{"formula": "triclinic PdPtI4", "sg": "P-1, no. 2", "xc": "optB86b-vdW", "calculated density [g/cm3]": 6.94, "decomposition energy (negative if stable) [meV atom⁻¹]": 59}
{"formula": "hexagonal Ti3Ni3SiP2", "sg": "P-62m, no. 189", "xc": "r²SCAN", "incompressibility [GPa]": 197}